Simulation summary

Q: What does r²SCAN+D3(BJ)-ATM give for fluorite-type strontium chloride (biaxially strained by -2% in the (001) plane) (remark: doubtful)?
A: The mean electron mass is 0.71 m_e.

Q: What does PBE give for trigonal Al4ScBN6 (P3m1, trigonal)?
A: The mean electron mass is 0.76 m_e.

Task: estimate the vdW-DF-cx result for a sheet of SnPt2S2Te3Se (+1.2% uniaxial strain along a shortest lattice vector).
Answer: mean electron mass 1.04 m_e

Q: What does r2SCAN give for trigonal ordered In0.5Ga0.5N (P3m1, trigonal)?
A: The mean electron mass is 0.09 m_e.

Task: estimate the r2SCAN result for tetragonal gold(I) bromide (I4_1/amd, tetragonal) (at 2 GPa).
Answer: mean electron mass 0.69 m_e

Task: estimate the rVV10 result for Sc2Ge2Te5 (P-3m1) (-3% biaxial strain in the (0001) plane).
Answer: mean electron mass 0.74 m_e

Task: estimate the LDA result for orthorhombic AlGa2N3 (Imm2, orthorhombic).
Answer: mean electron mass 0.22 m_e

Q: What does PBEsol give for cubic InRbCs2F6 (Fm-3m, cubic)?
A: The mean electron mass is 0.50 m_e.

Q: What does PBE+D3(BJ) give for In3GaSe4 (P3m1) (-1% uniaxial strain along [1-100])?
A: The mean electron mass is 0.08 m_e.

Task: estimate the r2SCAN result for B-tantala (biaxially strained by +0.75% in the (010) plane) (remark: doubtful).
Answer: mean electron mass 2.39 m_e

Task: estimate the PBEsol result for Na3H6TaO7 (R3) (+2.4% biaxial strain in the (0001) plane).
Answer: mean electron mass 0.54 m_e

Q: What does PBEsol give for monoclinic NbTaLuLaO8 (P2, monoclinic) (biaxially strained by +2% in the (010) plane)?
A: The mean electron mass is 2.31 m_e.

In experiments on ZnS (phase not stated), the electron mass is 0.28 m_e (at Γ).
Q: What does PBEsol+D3(BJ) give for 10H-zinc sulphide (P6_3mc, hexagonal)?
A: The mean electron mass is 0.17 m_e.

Task: estimate the PBEsol result for Rb3NbTe4 (I-42m).
Answer: mean electron mass 1.06 m_e

Q: What does PBEsol give for rhombohedral GaScY2N4 (R-3m, rhombohedral) (-3% [1-100] uniaxial strain) (remark: doubtful)?
A: The mean electron mass is 0.28 m_e.

Q: What does PBEsol give for monoclinic LuCsC2O6 (C2/c, monoclinic)?
A: The mean electron mass is 1.04 m_e.

Q: What does LDA give for orthorhombic PZT 50/50 (Pmm2, orthorhombic) (-2.25% equibiaxial strain in (100), other strain components zero)?
A: The mean electron mass is 0.29 m_e.

Q: What does PBEsol give for orthorhombic HgMg3STe3 (Pmm2, orthorhombic)?
A: The mean electron mass is 0.15 m_e.

Q: What does LDA give for monoclinic CdSnO2 (Cm, monoclinic) (with the lattice vectors of SnZnO2)?
A: The mean electron mass is 0.23 m_e.

Q: What does PBEsol give for orthorhombic Au2Cs2Br3Cl3 (Fmm2, orthorhombic)?
A: The mean electron mass is 0.13 m_e.

Q: What does r2SCAN give for monoclinic Li5SbO5 (C2/m, monoclinic)?
A: The mean electron mass is 0.56 m_e.

Q: What does r²SCAN+rVV10 give for orthorhombic AlSc2N3 (Immm, orthorhombic) (+3% equibiaxial strain in (001), other strain components zero) (remark: doubtful)?
A: The mean electron mass is 0.35 m_e.

Q: What does PBEsol give for monoclinic AlIn2BN4 (Cm, monoclinic)?
A: The mean electron mass is 0.16 m_e.

Task: estimate the PBE result for an isolated sheet of BiLiBr4 (in-plane εxx = εyy = -0.5%).
Answer: mean electron mass 0.43 m_e